Calculated properties

## tetragonal NbAu₂Co [P4/mmm], at the lattice parameters of NbIr₂Co
optB86b-vdW+SOC results
net spin moment: 0.00 μB/atom

## trigonal TlRuCrO₆ [P312]
DFT-PBEsol results
net spin moment: 0.09 μB/atom

## tetragonal Rh₂CoBi [I4/mmm]
vdW-DF2 results
net spin moment: 0.50 μB/atom

## BaPbUCoO6 [I-4m2]
DFT-PBEsol results
net spin moment: 0.10 μB/atom

## monoclinic Nb₂CrMn₃Co₆ [C2/m]
DFT-r2SCAN results
net spin moment: 1.60 μB/atom

## inverse trirutile Cr₂TeO₆, ferromagnetic (100) sheets with alternating magnetization
DFT-PBEsol results
net spin moment: 0.00 μB/atom

## BiCrCl6 [C2], on the lattice of BiCrBr6
AM05+U+SOC results
net spin moment: 0.37 μB/atom

## CdIrF6 [R-3], on the lattice of HgIrF6
DFT-r2SCAN results
net spin moment: 0.12 μB/atom